Calculated properties

When AlZn4Pt2Si (P-6m2, no. 187) is calculated with HSE12s, the computed band gap is 0.0 eV.

When Al3N2P (Imm2, no. 44) (biaxial ε_∥ = +0.8%, (001) plane) is calculated with DFT-LDA, the volume is 13 Å³/atom.